crystal & space group & system & theory & remark & result \\
\hline
triclinic S2Se3Sn3Te & P1 & - & r2SCAN meta-GGA & - & computed electronic band gap 0.8 eV \\
ZrNbGa2Sb2 & P4mm & - & GGA-PBEsol & - & frequency of the lowest Γ-point optical mode (negative values denote imaginary frequencies) 82.16 cm-1 \\
rhombohedral Co2NiSn2 intermetallic & R3m & - & PET-OMat-S (machine-learned potential) & - & compression modulus 126 GPa \\
MgNb2Ir3 & P4/mmm & - & r2SCAN+rVV10 & - & E_form -0.5 eV/atom \\
tetragonal BiSbTl2 & I-42d & - & GGA-PBEsol & without LO-TO splitting & maximum zone-center phonon frequency (no LO-TO splitting) 140 cm-1 \\
tetragonal zirconium niobium arsenide (ZrNbAs) & I4/mmm & - & PBEsol+DMFT & - & computed electronic band gap 0.0 eV \\
BaTe & Pm-3m & -1.5% biaxial strain in the (001) plane & GGA-PBEsol & without LO-TO splitting & maximum zone-center phonon frequency (no LO-TO splitting) 79 cm-1 \\
rhombohedral magnesium hafnium nitride (MgHfN2) & R-3m & external pressure of 2.5 GPa & HSE06 hybrid DFT & - & computed electronic band gap 2.2 eV \\
tetragonal strontium manganese tin oxide (Sr2MnSnO6) & I4/m & under biaxial strain of +1.2% in the (001) plane & PET-OMat-S (machine-learned potential) & - & atomic volume 13 Å³ per atom \\
trigonal chromium hafnium arsenide (CrHfAs2) & P-3m1 & under biaxial strain of -2% in the (0001) plane & r2SCAN+SOC & - & mean density of states in a window of roughly ±0.4 eV centred on E_F 0.388 states/eV per atom; largest local spin magnetic moment μ_spin 3.224 μB; largest absolute orbital contribution to an atom's magnetic moment 0.020 μB \\
tetragonal manganese cobalt phosphide (MnCo5P) & P4/mmm & - & MACE-MPA-0 (machine-learned potential) & - & frequency of the lowest Γ-point optical mode (negative values denote imaginary frequencies) 146.8 cm-1 \\
trigonal S3Se3Ti2V & P3m1 & - & rVV10 & - & mean density of states in a window of roughly ±0.2 eV centred on E_F 0.369 states/eV per atom; spin polarisation in the vicinity of the Fermi level 10.38 %; shear modulus (VRH average) 25.12 GPa; aggregate Young's modulus Y (VRH) 62.22 GPa; C11 116.7 GPa; C12 24.51 GPa \\